Computed values

PtPd3S4 (#84)
functional: r2SCAN meta-GGA
energy offset between the first and second valence bands: 0.16 eV

Hg2LiNaF6 (#148)
functional: r2SCAN meta-GGA
energy offset between the first and second valence bands: 0.00 eV

HgI2Cl (P1)
functional: r²SCAN+rVV10
energy offset between the first and second valence bands: 0.10 eV

CdLaAsO (#129)
functional: r2SCAN meta-GGA
energy offset between the first and second valence bands: 0.00 eV

RbNaLa2Br8 (P2/m)
functional: r²SCAN+rVV10
energy offset between the first and second valence bands: 0.00 eV

C7H2BrF4NO (#2)
functional: r²SCAN+rVV10
energy offset between the first and second valence bands: 0.00 eV

PbLiFrO3 (#11)
functional: r2SCAN meta-GGA
energy offset between the first and second valence bands: 0.07 eV

C6H5N5 (#2)
functional: r²SCAN+rVV10
energy offset between the first and second valence bands: 0.00 eV

InZnNaCl6 (#163)
functional: r²SCAN+rVV10
energy offset between the first and second valence bands: 0.00 eV

Rb3H3As2O8 (P1)
functional: r2SCAN meta-GGA
energy offset between the first and second valence bands: 0.14 eV

NbMg2LaN4 (#31)
functional: r2SCAN meta-GGA
energy offset between the first and second valence bands: 0.03 eV

C11H12N6O3 (#9)
functional: r²SCAN+rVV10
energy offset between the first and second valence bands: 0.07 eV

Rb4OBrCl (#63)
functional: r²SCAN+rVV10
energy offset between the first and second valence bands: 0.00 eV

Na3H2I (#71)
functional: r2SCAN meta-GGA
energy offset between the first and second valence bands: 0.20 eV

LaSbTe (Pnma)
functional: r²SCAN+rVV10
energy offset between the first and second valence bands: 0.26 eV

Tl2ZrI5Cl (I4mm)
functional: r²SCAN+rVV10
energy offset between the first and second valence bands: 0.00 eV